Computed values

Compound & Symmetry & System & Functional & Remark & Result \\
\hline
Hf3Zr4TiN8 & R-3m & C substituting for N (next to 3 Hf and 3 Zr), 1 in 16 & DFT (PBEsol) & - & N(E) within ~0.4 eV of EF 0.326 states/eV per atom \\
Ti2ZrHfN4 & R-3m, rhombohedral & - & r2SCAN+SOC & - & N(E) within ~0.4 eV of EF 0.380 states/eV per atom \\
Al2NbTaF10 & C2/m, monoclinic & - & DFT (PBEsol) & doubtful: it relaxed to a cell whose proportions differ from the given one's by over 8% & N(E) within ~0.4 eV of EF 0.897 states/eV per atom; NbAlF5–TaAlF5 mixing energy (Immm endmembers as reference) 11.58 meV per atom \\
TiCu2Al & Fm-3m & Nb substituting for Cu, 1 in 16 & r2SCAN+D3(BJ) & - & N(E) within ~0.4 eV of EF 0.442 states/eV per atom \\
Zr6InAl & Pm-3 & Ge substituting for Al, 1 in 4 & DFT-LDA & - & N(E) within ~0.4 eV of EF 1.150 states/eV per atom \\
ZnAu4Sr2Si3 & C222, orthorhombic & Ge substitutional on Si (Ge_Si) (5-fold site), 1 out of 9 & HSE06 hybrid DFT & - & N(E) within ~0.4 eV of EF 0.327 states/eV per atom \\
InCu4Au & F-43m, cubic & Ag substitutional on In (Ag_In), 1 out of 4 & WC & - & N(E) within ~0.4 eV of EF 0.330 states/eV per atom \\
InMnV6 & Pm-3, cubic & neutral vanadium on the Mn site, periodic cell with 32 atoms & HSE12s & - & N(E) within ~0.4 eV of EF 0.829 states/eV per atom \\
Nb2Mn3Pt & R-3m & Au substituting for Pt, 1 in 4 & HISS & - & N(E) within ~0.4 eV of EF 0.554 states/eV per atom \\
Nb3Se4 & P63/m & Br substituting for Se (6-fold site), 1 in 24 & r2SCAN meta-GGA & - & N(E) within ~0.4 eV of EF 0.391 states/eV per atom \\
NbC & P63/mmc & neutral Nb vacancy (site 1 of 2), 48-atom cell & DFT (PBEsol) & - & N(E) within ~0.4 eV of EF 0.340 states/eV per atom \\
MgY4Ag5 & P4/mmm & neutral Ag vacancy (site 1 of 3), 40-atom cell & DFT (PBEsol) & - & N(E) within ~0.4 eV of EF 0.799 states/eV per atom \\